Computed values

SrCu2GeSb2 [P-3m1], -2% biaxial strain in the (0001) plane by optB88-vdW -> N(E) within ~0.2 eV of E_F 0.118 states/eV per atom
Hf5TaSiC3 [P3m1, No. 156] by r2SCAN+rVV10 -> N(E) within ~0.2 eV of E_F 0.424 states/eV per atom
Ni2AuIn [P4/mmm, No. 123] by DFT-r2SCAN -> N(E) within ~0.2 eV of E_F 0.300 states/eV per atom, mean Fermi speed 4.107 10⁵ m/s, modulus of rigidity (Hill average) 64.26 GPa, modulus of elasticity (Hill average) 170.6 GPa, c11 241.0 GPa, c12 115.8 GPa
Sb3GaS4Te2 [Cm, No. 8] by DFT-r2SCAN -> N(E) within ~0.2 eV of E_F 0.258 states/eV per atom